Computed values

P-6m2 WN(0001) on P2/c ScNbO4(110) | r²SCAN+rVV10 (remark: this method failed a lab check: work of separation) | ideal work of separation (W_sep) 2.25 J/m²
Ag (001)/polar orthorhombic hafnia-type HfO2 (210) interface | r²SCAN+rVV10 (remark: this method failed a lab check: a work of adhesion's change between two substrates) | separation work 0.92 J/m² | adhesion work (no more than twice the surface energy of the metal) 0.92 J/m² | contact angle 107 degrees
cubic CoAl (100)/orthorhombic AuSn4 (010) interface | r²SCAN+rVV10 | ideal work of separation (W_sep) 3.92 J/m² | closest atomic contact across the interface 2.60 Å | contact potential Vc -0.26 eV
rhombohedral RbTmS2 (0001)/c-BN (110) interface | r²SCAN+rVV10 | ideal work of separation (W_sep) 0.27 J/m² | closest atomic contact across the interface 3.17 Å | interface dipole Δ -2.18 eV
tetragonal Sr2Nb5O9 (001)/cubic TaIr3 (100) interface | r²SCAN+rVV10 | ideal work of separation (W_sep) 2.15 J/m² | closest atomic contact across the interface 2.44 Å | contact potential Vc -1.63 eV
rhombohedral SrNiF6 (11-20)/trigonal Te (10-10) interface | r²SCAN+rVV10 | ideal work of separation (W_sep) 0.49 J/m² | closest atomic contact across the interface 2.67 Å | interface dipole Δ 2.45 eV
monoclinic Cu2SiSe3 (010)/cubic RbF (100) interface | r²SCAN+rVV10 | ideal work of separation (W_sep) 0.16 J/m² | closest atomic contact across the interface 3.49 Å | interface dipole Δ 0.12 eV
orthorhombic NiGe (001)/cubic YIr2 (100) interface | r²SCAN+rVV10 | ideal work of separation (W_sep) 3.75 J/m² | closest atomic contact across the interface 2.43 Å | contact potential Vc 0.68 eV
tetragonal Cu2HgGeS4 (001)/tetragonal Cu2ZnGeSe4 (001) interface | r²SCAN+rVV10 | ideal work of separation (W_sep) 1.03 J/m² | closest atomic contact across the interface 2.27 Å | interface dipole Δ -0.05 eV
monoclinic YTaO4 (001)/stannite Cu2CdSnTe4 (101) interface | r²SCAN+rVV10 | ideal work of separation (W_sep) 0.64 J/m² | closest atomic contact across the interface 1.95 Å | interface dipole Δ -0.29 eV
fcc Rh (110)/orthorhombic InPO4 (112) interface | r²SCAN+rVV10 (remark: this method failed a lab check: work of separation) | ideal work of separation (W_sep) 1.53 J/m²
tetragonal Nb3B2 (100)/fcc Al (100) interface | r²SCAN+rVV10 | ideal work of separation (W_sep) 3.76 J/m² | closest atomic contact across the interface 2.22 Å | contact potential Vc -0.33 eV
I-42d MgGeP2(100) on Fm-3m BaTe(100) | r²SCAN+rVV10 | ideal work of separation (W_sep) 0.45 J/m² | closest atomic contact across the interface 2.55 Å | interface dipole Δ 1.82 eV
Pbcn BiVO4(010) on R-3c GaF3(01-12) | r²SCAN+rVV10 | ideal work of separation (W_sep) 1.11 J/m² | closest atomic contact across the interface 1.96 Å | interface dipole Δ -2.35 eV
half-Heusler TaRuSb (100)/cubic SrS (100) interface | r²SCAN+rVV10 | ideal work of separation (W_sep) 1.34 J/m² | closest atomic contact across the interface 2.61 Å | interface dipole Δ 2.00 eV
orthorhombic BaMgF4 (010)/cubic SiGe (110) interface | r²SCAN+rVV10 | ideal work of separation (W_sep) 0.46 J/m² | closest atomic contact across the interface 1.83 Å | interface dipole Δ -2.50 eV
Cr (110)/tungsten carbide-type TaN (10−10) interface | r²SCAN+rVV10 | separation work 3.38 J/m² | adhesion work (no more than twice the surface energy of the metal) 3.38 J/m² | contact angle 85 degrees | interfacial distance 1.78 Å
cubic YMg (110)/orthorhombic Sr3P4 (010) interface | r²SCAN+rVV10 (remark: this method failed a lab check: work of separation) | ideal work of separation (W_sep) 1.42 J/m²
fcc Au (111)/hexagonal Cr2AlC (0001) interface | r²SCAN+rVV10 | ideal work of separation (W_sep) 3.97 J/m² | closest atomic contact across the interface 2.78 Å | contact potential Vc 0.65 eV
pyrite-type CuS2 (110)/B2 HoRh (110) interface | r²SCAN+rVV10 | ideal work of separation (W_sep) 3.63 J/m² | closest atomic contact across the interface 2.32 Å | contact potential Vc 1.69 eV
monoclinic Pt6Si5 (001)/tetragonal TiAl (101) interface | r²SCAN+rVV10 | ideal work of separation (W_sep) 3.69 J/m² | closest atomic contact across the interface 2.44 Å | contact potential Vc 0.79 eV
cubic YSb (100)/orthorhombic Cu3Sn (021) interface | r²SCAN+rVV10 | ideal work of separation (W_sep) 1.37 J/m² | closest atomic contact across the interface 2.58 Å | contact potential Vc -0.47 eV
β′-NbRu (101)/CrB-type TaB (010) interface | r²SCAN+rVV10 | ideal work of separation (W_sep) 4.96 J/m² | closest atomic contact across the interface 2.25 Å | contact potential Vc -0.48 eV
Pm-3n Nb3Au(110) on F-43m SiC(110) | r²SCAN+rVV10 (remark: this method failed a lab check: work of separation) | ideal work of separation (W_sep) 4.43 J/m²
tetragonal Zr2Ni (110)/cubic K2Pt (111) interface | r²SCAN+rVV10 (remark: this method failed a lab check: work of separation) | ideal work of separation (W_sep) 2.03 J/m²
cubic LuRh2 (110)/bcc Cr (110) interface | r²SCAN+rVV10 | ideal work of separation (W_sep) 4.24 J/m² | closest atomic contact across the interface 2.40 Å | contact potential Vc -0.42 eV
Tl(0001) on ZrO2(−111) (baddeleyite structure) | r²SCAN+rVV10 (remark: this method failed a lab check: a work of adhesion's change between two substrates) | separation work 0.50 J/m² | adhesion work (no more than twice the surface energy of the metal) 0.50 J/m² | contact angle 86 degrees
rock-salt ThP (100)/cubic RbF (100) interface | r²SCAN+rVV10 (remark: this method failed a lab check: work of separation) | ideal work of separation (W_sep) 0.75 J/m²
Pmc21 AlGaN2(010) [wurtzite (10-10)] on P42/mnm MnF2(100) | r²SCAN+rVV10 | ideal work of separation (W_sep) 1.83 J/m² | closest atomic contact across the interface 1.88 Å | interface dipole Δ -1.29 eV
cubic Co2MnSi (110)/cubic CrN (100) interface | r²SCAN+rVV10 (remark: this method failed a lab check: work of separation) | ideal work of separation (W_sep) 2.26 J/m²
Ga(010) on Al2O3(0001) (corundum structure) | r²SCAN+rVV10 (remark: this method failed a lab check: a work of adhesion's change between two substrates) | separation work 1.09 J/m² | adhesion work (no more than twice the surface energy of the metal) 1.09 J/m² | contact angle 100 degrees [lab value: Ga on Al2O3: work of adhesion 0.345 J/m² (liquid metal, at metal's melting point)]
cubic ZrN (100)/orthorhombic AlInN2 (010) [wurtzite (10-10)] interface | r²SCAN+rVV10 (remark: this method failed a lab check: work of separation) | ideal work of separation (W_sep) 2.18 J/m²